Task: estimate the r2SCAN meta-GGA result for Hf substituting for Zr (Hf_Zr) (8-fold site) in Zr5Pt3 (space group P63/mcm) (1/20 substitution).
Answer: density of states N(E) averaged over approximately E_F ± 0.4 eV 0.931 states/eV per atom

Experiment gives In2Ge2O7 (C2/m) a band gap of 4.43 eV.
Task: estimate the HSE12s result for cubic indium germanate.
Answer: calculated widest DOS gap near the Fermi level E_F 3.731 eV and calculated energy of the lowest unoccupied state relative to the highest occupied state 3.731 eV

Task: estimate the HSE06 hybrid DFT result for a (11-20)-oriented surface of NbAu2 (space group P6/mmm) (6.9 Å thick film) (remark: doubtful: it includes the strain energy of another functional's geometry).
Answer: surface formation energy 1.90 J/m²

Task: estimate the r2SCAN meta-GGA result for a (11-20)-oriented surface of RhCo2Ni (space group P3m1) (5.1 Å thick film).
Answer: work function Φ 4.44 eV